Q: What does DFT (r2SCAN) give for Hf7N8 (hafnium nitride) (Fm-3m, #225)?
A: The shear modulus is 180 GPa and the Young's modulus is 436 GPa.

Task: estimate the DFT (r2SCAN) result for NaSrSiTe3 (C2/m, #12).
Answer: shear modulus 11 GPa and Young's modulus 28 GPa

Task: estimate the DFT (r2SCAN) result for Re2AlB2 (rhenium aluminum boride) (Cmmm, #65).
Answer: shear modulus 144 GPa and Young's modulus 374 GPa

Task: estimate the DFT (r2SCAN) result for InGa2AlO6 (indium gallium aluminum oxide) (P21/m, #11).
Answer: shear modulus 76 GPa and Young's modulus 198 GPa